| formula | system | method | remark | result |
|---|---|---|---|---|
| amorphous In-Ga-Zn oxide (In:Ga:Zn = 3:2:1) | In atom (bonded to 5 O; 2.99 Å from the defect) at an O vacancy (charge +2; the missing O was bonded to 2 In and 1 Ga; nearest metals In at 2.2 Å, Ga at 2.3 Å, In at 2.6 Å, In at 3.0 Å and Ga at 3.4 Å) | LAK on r2SCAN geometries | such values missed their lab check, which had only other elements; a learned potential made the glass | quadrupole coupling C_Q of ¹¹⁵In 190 MHz |
| CoSi$_{2}$ thermal ALD with alternating CoCl$_{2}$ and SiH$_{3}$N(CH$_{3}$)$_{2}$ pulses, CoCl$_{2}$ first, on Si-terminated CoSi$_{2}$(111) | doses: 10 Pa for 2 s then 100 Pa for 10 s, with 5 s purges | a mean-field microkinetic model on optB88-vdW//rev-vdW-DF2 (worse than guessing on published processes) | this model missed its lab check; growth from the precursor alone may be false; some by-products' volatility is assumed; saturation is unsure, as dense layers rebuild the surface; unlimited, CVD-like growth from an endless supply of gas; the amount may depend on the film's assumed reach | net Co growth per cycle (300 °C) 45 atoms/nm²; net Si growth per cycle (300 °C) 90 atoms/nm² |